DFT results

We ran MACE-MPA-0 (machine-learned potential) on MgZrGa6 (space group P4/mmm) (remark: without LO-TO splitting) and found that its highest zone-center phonon frequency is 229 cm-1. We ran DFT-PBEsol on NiCu2 (space group P-3m1) (remark: without LO-TO splitting) and found that its highest zone-center phonon frequency is 265 cm-1. We ran PBEsol+D3(BJ) on AsS2 (space group C2/m) (on the lattice of SbS2) (remark: without LO-TO splitting) and found that its highest zone-center phonon frequency is 465 cm-1. When SnZrSi2O7 (space group C2) is calculated with DFT-PBEsol (remark: without LO-TO splitting), the highest zone-center phonon frequency is 996 cm-1. We ran DFT-PBEsol on SrPtCuZn (space group R3m) (remark: without LO-TO splitting) and found that its highest zone-center phonon frequency is 227 cm-1. When Sc2ZnAl (space group P4/mmm) (+2% biaxial strain in the (110) plane) is calculated with DFT-r2SCAN (remark: without LO-TO splitting), the highest zone-center phonon frequency is 271 cm-1. When CuGePS (space group R3m) (+1.12% shear strain between [1-100] and [11-20]) is calculated with DFT-HSE06 (remark: without LO-TO splitting), the highest zone-center phonon frequency is 426 cm-1. When HgZnTe2 (space group I-42d) (at 3 GPa) is calculated with PET-OMAD-S (machine-learned potential) (remark: without LO-TO splitting), the highest zone-center phonon frequency is 207 cm-1.